DFT results

1. wurtz-stannite Ag₂CdGeS₄, point defect Ga_{Ag}, site fraction 1/8: HSE06 (remark: doubtful: it includes the strain energy of another functional's geometry) energy of substitution 0.75 eV
2. Sc2AlN3 [Pmmn], Zr substituting for Sc (site 2 of 2), 1 in 16: LDA (remark: doubtful: it includes the strain energy of another functional's geometry) energy of substitution 0.09 eV
3. CdZn₂S₃ [Imm2], point defect In_{Cd}, site fraction 1/5: PET-OMAD-S (machine-learned potential) energy of substitution 0.76 eV
4. GeSi2 [P63/mmc], Sb substituting for Ge, 1 in 12: rSCAN (remark: doubtful: it includes the strain energy of another functional's geometry) energy of substitution 1.12 eV
5. TaGaOCl₄, point defect Br_{Cl} in a sheet, site fraction 1/16: PBEsol energy of substitution 0.34 eV
6. Ti₃Pd₅ [P4/mmm], point defect Pb_{Ti} (next to 10 Pd and 4 Ti), site fraction 1/12: HSE06 energy of substitution 1.53 eV
7. Au₄In₇Bi [P4̄3m], point defect Cd_{In} (site 1 of 3), site fraction 1/14: r2SCAN energy of substitution 0.04 eV
8. L10 NiFe [P4/mmm], Li substituting for Fe, 1 in 16: PET-OMat-S (machine-learned potential) energy of substitution 0.35 eV